Calculated properties

With r2SCAN on r2SCAN+rVV10 geometries, we obtain for a C atom (in C7H19HfN2O; bonded to 3 H and O) of the adsorbed product of the step O-Hf(NEtMe)3* + MeOH → O-Hf(NEtMe)2(OMe)* + HNEtMe (earlier: Hf(NEtMe)4 binds at O-H and loses NEtMe as HNEtMe) on hydroxylated α-cristobalite SiO₂(101) (single silanols, 4.9 OH/nm²) (areal coverage of 0.61 per square nanometer) (remark: the product may have lower forms) a Bader charge on C in the ground state of 0.52 e, a Bader charge of C with the core hole (hole charge included) of -0.57 e and a number of electrons gained by the adsorbate on core-hole formation from Bader analysis, which overestimates the charge transfer of 0.08.